First-principles data

α-cristobalite SiO2(101) with 4.9 single silanols per nm², band of the Si-O stretch of O bonded to Hf and Si (mixed with the Hf-O stretch of O bonded to Hf and Si; one mode per cell) at the reacting site before the step O-Hf(OMe)3* + H2S → O-Hf(OMe)2(SH)* + MeOH (earlier: Hf(OMe)4 monomer binds at O-H and loses OMe as MeOH), 1.6 nm² cell
functional: rev-vdW-DF2
mean length of the stretching bonds: 1.616 Å